First-principles data

Within PET-OMat-S (machine-learned potential), In4CN3 (Pm-3m) is found to have a formation energy per atom of 0.59 eV per atom.